{"compound": "tetragonal PdTa₈", "space_group": "I4/mmm, No. 139", "method": "r²SCAN", "incompressibility [GPa]": 208}
{"compound": "hexagonal InPtHf", "space_group": "P6̄2m, No. 189", "method": "r²SCAN", "incompressibility [GPa]": 161}
{"compound": "rhombohedral GST-427", "method": "r2SCAN+rVV10", "incompressibility [GPa]": 40}
{"compound": "orthorhombic Cu₄Zr₂YSi₄", "space_group": "Immm, No. 71", "method": "r²SCAN", "incompressibility [GPa]": 140}
{"compound": "RbTiP2O7", "space_group": "P21/c", "method": "r2SCAN+U", "incompressibility [GPa]": 55}
{"compound": "monoclinic Nb₅SrSe₈", "space_group": "C2/m, No. 12", "method": "r²SCAN", "incompressibility [GPa]": 85}
{"compound": "tetragonal PtSr₄AsO", "space_group": "I4mm, No. 107", "method": "r2SCAN+rVV10", "incompressibility [GPa]": 53}
{"compound": "tetragonal AuPt₂Ti₂", "space_group": "P4/mbm, No. 127", "method": "r²SCAN", "incompressibility [GPa]": 185}
{"compound": "KMnCl3·2H2O", "space_group": "P-1", "method": "r2SCAN+U", "incompressibility [GPa]": 20}
{"compound": "orthorhombic Ag₂GeSiS₄", "space_group": "Pmn2₁, No. 31", "method": "r²SCAN", "incompressibility [GPa]": 47}
{"compound": "tetragonal Pt₇ScSr₂P₃", "space_group": "I4̄m2, No. 119", "method": "r²SCAN", "incompressibility [GPa]": 153}
{"compound": "tetragonal PdNiMg₂", "space_group": "P4/mmm, No. 123", "method": "r²SCAN", "incompressibility [GPa]": 100}